DFT results

crystal	symmetry	case	measured	method	remark	result
monoclinic ordered Ge0.2Si0.8C	No. 8	arsenic dopant on a carbon site (site 4 of 5), site fraction 1/15	-	r2SCAN+D3(BJ)	-	calculated maximum gap around the Fermi energy 1.526 eV; calculated E_gap (HOMO-LUMO) 0.000 eV
L12 AgAu3	No. 221	-	-	DFT (PBEsol)	-	density of electronic states g(E) within roughly 0.4 eV on either side of the Fermi level 0.290 states/eV per atom
2H-tin disulfide	-	freestanding sheet, layer number N = 1	SnS2 (P-3m1): electron affinity = 4.24 eV	PBE+D3(BJ)	-	CBM depth below vacuum 5.17 eV
rhombohedral ordered Ga0.5Al0.5As0.5Sb0.5	No. 160	(11-20) face, 8.5 Å thick film	-	AM05	doubtful: it includes the strain energy of another functional's geometry	specific surface energy 0.54 J/m2
orthorhombic ordered Ge0.5Si0.5O2	No. 65	(010) face, 12.4 Å thick film	-	DFT (PBE)	-	specific surface energy 0.89 J/m2
I-copper tungsten sulfide	-	freestanding sheet, 4-layer stack	-	rev-vdW-DF2	-	CBM depth below vacuum 4.36 eV
trigonal KAgBr2	No. 164	(10-10) face, 11.0 Å thick film	-	DFT (PBEsol)	-	specific surface energy 0.13 J/m2
rhombohedral ordered GeS0.2Se0.4Te0.4	No. 160	(11-20) face, 4.0 Å thick film	-	DFT (PBEsol)	-	IP 4.74 eV
wurtzite zinc sulfide	No. 186	-	band gap = 3.91 eV (2H, 2 K, gap at Gamma)	HSE06@PBE	-	calculated minimum direct band gap 3.375 eV
trigonal LaYO3 (lanthanum yttrium oxide)	No. 164	barium dopant on a lanthanum site, site fraction 1/6	-	DFT (PBE)	-	total spin moment m_s of the cell 1 Bohr magnetons; highest spin moment of any atom 0.097 Bohr magnetons
trigonal Al2InGa3Sb6	No. 157	-	-	DFT (PBEsol)	-	a-axis lattice constant 7.570 Å; unit-cell edge length c 7.190 Å
tetragonal Sn2CSi	No. 115	-	-	LAK	-	density of electronic states g(E) within roughly 0.4 eV on either side of the Fermi level 0.059 states/eV per atom
trigonal ordered Ge0.625Si0.375	No. 156	neutral missing germanium atom (site 4 of 5), supercell of 32 atoms, under germanium-rich conditions	-	rev-vdW-DF2	doubtful: it includes the strain energy of another functional's geometry	energy of formation 1.76 eV
WRuO4	Cmmm	-	-	DFT (PBEsol)	-	lowest Γ-point phonon frequency excluding acoustic modes (imaginary reported as negative) 131.7 1/cm
orthorhombic ZrSi2 (zirconium disilicide)	No. 63	(001) face, 5.5 Å thick film	-	DFT (PBE)	doubtful: it includes the strain energy of another functional's geometry	specific surface energy 1.66 J/m2
AgAl	I41/amd	(001) surface, 12.5 Å film	-	WC	doubtful: it includes the strain energy of another functional's geometry	specific surface energy 1.18 J/m2
monoclinic HfMoNi2Si8	No. 10	-	-	PET-OMat-S (machine-learned potential)	doubtful: the cell and its end members may not have kept one structure	ΔH_mix relative to HfNiSi4 (R-3m) and MoNiSi4 (R-3m) 6.432 meV per atom
trigonal Al2GaP2As	No. 156	neutral missing aluminum atom (next to 4 P), 24-atom supercell, elemental reference states	-	MACE-MPA-0 (machine-learned potential)	-	energy of formation 3.80 eV
monoclinic YSc2Al3N6	No. 5	neutral interstitial hydrogen, 36-atom supercell, elemental reference states	-	DFT-LDA	doubtful: it includes the strain energy of another functional's geometry	energy of formation 0.96 eV
NaO2 (sodium superoxide)	-	(010) slab, ~8 Å thick, outermost O replaced by C	-	optB86b-vdW	-	density of electronic states g(E) within roughly 0.2 eV on either side of the Fermi level 0.366 states/eV per atom
tetragonal AlSc2N3	No. 139	(001) face, 19.6 Å thick film	-	DFT (PBEsol)	-	CBM depth below vacuum 2.82 eV
ordered W0.5Mo0.5S2	-	freestanding sheet	-	DFT (PBEsol)	-	CBM depth below vacuum 4.06 eV
Ni2SiO4	Fd-3m	Al substituting for Si, 1 in 4	-	DFT (PBEsol)	-	total spin moment m_s of the cell 15.01 Bohr magnetons; highest spin moment of any atom 1.510 Bohr magnetons
rhombohedral ordered Si0.5Sn0.5	No. 160	arsenic dopant on a tin site (next to 4 Sn), site fraction 1/16	-	DFT (PBEsol)	-	a-axis lattice constant 4.209 Å; unit-cell edge length c 41.57 Å; doped-site bond distance d_avg, averaged over the 4 nearest neighbours 2.674 Å; atomic volume change ΔΩ/Ω_0 -0.904 %